Task: estimate the r2SCAN+rVV10 result for a single Si atom on a freestanding h-BN monolayer with one B vacancy (where it lands).
Answer: perpendicular distance to the sheet mid-plane 0.87 angstrom, net Bader charge of silicon 2.31 e, Si magnetic moment integrated in the PAW sphere 0.25 Bohr magnetons, nearest-neighbour Si(guest)–N(sheet) separation 1.70 angstrom, maximum atomic displacement Δr_max within the membrane 0.89 angstrom and total spin magnetic moment 1 Bohr magnetons